Calculated properties

Mo2N thermal ALD using MoCl5 as the first precursor and NH3 as the second, on the Mo/N-terminated β-Mo2N(001) substrate, doses: 10 Pa for 2 s then 100 Pa for 10 s, with 5 s purges; a mean-field microkinetic model on rev-vdW-DF2 (worse than guessing on published processes) (remark: this model missed its lab check; the model lacks some of a nitride's states, so a lack of growth may be false; saturation is unsure, as dense layers rebuild the surface; no growth of Mo2N; that may be false, as this functional puts deposition too far uphill); net Mo gain per ALD cycle at a substrate temperature of 300 °C 0.00 atoms/nm²; net N gain per ALD cycle at a substrate temperature of 300 °C 0.00 atoms/nm²; net Mo gain per ALD cycle at a substrate temperature of 400 °C 0.00 atoms/nm²; net N gain per ALD cycle at a substrate temperature of 400 °C 0.00 atoms/nm²
MoSi2 thermal ALD with an ABC sequence of MoF6, SiHCl3 and H2 on Si-terminated hexagonal MoSi2(10-11), doses: 10 Pa for 2 s then 100 Pa for 10 s then 100 Pa for 10 s, with 5 s purges; a mean-field microkinetic model on r²SCAN+rVV10//rev-vdW-DF2 (worse than guessing on published processes) (remark: this model missed its lab check; saturation is unsure, as dense layers rebuild the surface; no growth of MoSi2; that may be false, as this functional puts deposition too far uphill; the cycles swing, perhaps falsely, and their mean is taken); net Mo gain per ALD cycle at a substrate temperature of 300 °C 0.00 atoms/nm²; net Si gain per ALD cycle at a substrate temperature of 300 °C -0.014 atoms/nm²
Mo thermal ALD on Mo(110) with MoI4 as the precursor and CH3OH as the co-reactant, doses: 10 Pa for 2 s then 100 Pa for 10 s, with 5 s purges; a mean-field microkinetic model on rev-vdW-DF2 (worse than guessing on published processes) (remark: this model missed its lab check; saturation is unsure, as dense layers rebuild the surface; by-products leave only because the model's crowding weakens their binding; unlimited, CVD-like growth from an endless supply of gas, with solid C favoured; not yet steady; the outcome rests on a by-product's vapour pressure, which is very unsure); net Mo gain per ALD cycle at a substrate temperature of 400 °C 58 atoms/nm²